Calculated properties

rhombohedral NiTiO3(0001)/SiO2(101) [P41212] interface
functional: r2SCAN+rVV10
shortest distance across: 1.62 Å
interface dipole: -2.89 eV

amorphous Er2Mg2O5/GaN insulator-semiconductor interface
functional: r2SCAN with hybrid band edges
remark: a learned potential made the glass; this method failed a lab check: barrier for electrons; 4f levels left out
electron barrier: 0.992 eV

tetragonal ZrO2(100) (distorted by relaxation)/cubic CoSi2(110) interface, which rearranged
functional: r2SCAN+rVV10
remark: an idealized interface; this method failed its lab check
inverse interface capacitance with frozen ions: 0.5 m²/F
added equivalent oxide thickness with frozen ions: 0.2 Å

P63/m Si3N4(10-10) on P-3m1 CaMg2As2(0001)
functional: r2SCAN+rVV10 with HSE06 band edges
valence offset (film less substrate): -1.94 eV
conduction offset (film less substrate): 2.00 eV

RhGe/AlGaN2(10-10) contact
functional: r2SCAN with HSE06 band edges
remark: this method failed its lab check
electron barrier: 1.50 eV
hole barrier: 2.68 eV

Re2P/ZnO(10-10) contact
functional: r2SCAN
interface energy: 1.55 J/m²

Al0.6875In0.3125N–Al0.8125In0.1875N heterointerface, pseudomorphic on ZnO(0001)
functional: HSE06 + spin-orbit coupling
electron barrier from the first layer into the second: 0.519 eV
calculated first layer's gap: 2.947 eV
calculated second layer's gap: 3.665 eV

F-43m ZnTe(110) on P63/m Ba4Ta2O9(10-10)
functional: r2SCAN+rVV10 with HSE06 band edges
valence offset (film less substrate): 1.54 eV
conduction offset (film less substrate): -2.02 eV